## As vacancy in the interface region of Al2O3 on As-terminated GaAs(001), 0.7 Å from interface 1 toward the GaAs bulk, top As-terminated (001) GaAs/Al2O3 boundary, bonds to 2 Al + 2 Ga
HISS results
remark: one site in one model; the defect moves or rebonds away from this site; includes a wider rearrangement of the stack; the same calculation in HSE06 missed its lab check
(+1/0) charge transition level above the VBM of GaAs: 0.19 eV

## V_Ga near the HfO2/GaAs(110) interface, depth 1.1 Å into GaAs from interface 2 (bottom GaAs(110)/HfO2 interface), bonded to 3 As and 1 O
DFT-HSE06 results
remark: one site in one model; the defect moves or rebonds away from this site; this method missed its lab check
(0/-1) charge transition level above the VBM of GaAs: 0.08 eV
distance below the GaAs CBM of the Fermi level at which charge states 0 and -1 have equal formation energy: 1.17 eV
(0/-1) charge transition level above the a-HfO2 VBM: 3.19 eV
E_CBM(a-HfO2) − ε(0/-1): 2.37 eV

## P-vacancy defect near the interface of a pseudomorphically strained In0.5Ga0.5P epilayer on GaAs(001), 0.7 angstroms inside the In0.5Ga0.5P from interface 1, at a site with 3 Ga and 1 In bonds
DFT-r2SCAN results
remark: one site in one model; not converged with the cell's size; the same calculation in HSE06 missed its lab check
(0/-1) charge transition level above the VBM of GaAs: 0.47 eV

## interstitial H near the interface of pseudomorphic Al0.25Ga0.75As on GaAs(001), 2.8 Å into the Al0.25Ga0.75As from interface 1, bonded to 1 As + 1 Ga at charge +1, bonded to 1 Al at charge -1
TASK results
remark: one site in one model; a metastable level in HSE06; its depth differs with its charge; the same calculation in HSE06 missed its lab check
(+1/0) charge transition level above the VBM of GaAs: 1.19 eV